DFT results

compound	space group	theory	hole mass (harmonic mean over directions) [m_e]
Hg3Zn2S5	R3m, No. 160	r2SCAN	0.189